DFT results

a-InGaZnO (In:Ga:Zn = 5:1:3), H on metal at interstitial H (charge -1) by LAK on r²SCAN geometries (remark: such values missed their lab check, which had only other elements; a learned potential made the glass; some sites include a lasting rearrangement of the glass; most sites probably have a lower form) → mean abs(C_Q) for ²H over 16 sites 0.054 MHz, magnitude of the ²H NQCC C_Q, lowest of 16 sites 0.023 MHz, magnitude of the ²H NQCC C_Q, highest of 16 sites 0.098 MHz, standard deviation (1σ) of the magnitude of the ²H quadrupolar coupling constant C_Q over 16 sites 0.023 MHz, size of the quadrupole coupling C_Q of ²H (mean over the 4 sites where it's bonded to 2 In) 0.044 MHz, size of the quadrupole coupling C_Q of ²H (mean over the 5 sites where it's bonded to 1 In and 1 Zn) 0.062 MHz
amorphous In-Ga-Zn oxide (In:Ga:Zn = 2:2:1), H on metal at interstitial H (charge -1) by DFT (r2SCAN) (remark: such values missed their lab check, which had only other elements; a learned potential made the glass; some sites aren't minima in HSE06; some sites include a lasting rearrangement of the glass; most sites probably have a lower form) → mean abs(C_Q) for ²H over 32 sites 0.055 MHz, magnitude of the ²H NQCC C_Q, lowest of 32 sites 0.014 MHz, magnitude of the ²H NQCC C_Q, highest of 32 sites 0.086 MHz, standard deviation (1σ) of the magnitude of the ²H quadrupolar coupling constant C_Q over 32 sites 0.017 MHz, size of the quadrupole coupling C_Q of ²H (mean over the 4 sites where it's bonded to 1 Ga) 0.075 MHz, size of the quadrupole coupling C_Q of ²H (mean over the 3 sites where it's bonded to 1 Ga and 1 Zn) 0.057 MHz
amorphous In-Ga oxide (In:Ga = 1:1), H on metal at an O vacancy holding two H (charge 0) by DFT (r2SCAN) (remark: such values missed their lab check, which had only other elements; a learned potential made the glass; some sites include a lasting rearrangement of the glass) → mean abs(C_Q) for ²H over 8 sites 0.065 MHz, magnitude of the ²H NQCC C_Q, lowest of 8 sites 0.028 MHz, magnitude of the ²H NQCC C_Q, highest of 8 sites 0.086 MHz, standard deviation (1σ) of the magnitude of the ²H quadrupolar coupling constant C_Q over 8 sites 0.021 MHz
amorphous oxide of Ga and Zn in the atomic ratio 2:1, hydroxyl's H at interstitial H (charge +1) by DFT (r2SCAN) (remark: such values missed their lab check, which had only other elements; a learned potential made the glass; some sites include a lasting rearrangement of the glass) → mean abs(C_Q) for ²H over 6 sites 0.187 MHz, magnitude of the ²H NQCC C_Q, lowest of 6 sites 0.108 MHz, magnitude of the ²H NQCC C_Q, highest of 6 sites 0.241 MHz, standard deviation (1σ) of the magnitude of the ²H quadrupolar coupling constant C_Q over 6 sites 0.049 MHz